First-principles data

* Pb2Si2Ge3C (Fmm2): PBEsol mean distance from C to its 4 nearest neighbours 2.124 Å
* Ge3C2 (No. 8): LDA mean distance from C to its 4 nearest neighbours 1.909 Å
* SnCSi4 (No. 8): r2SCAN mean distance from C to its 4 nearest neighbours 2.074 Å
* PbSiGeC (I212121): PBEsol mean distance from C to its 4 nearest neighbours 2.130 Å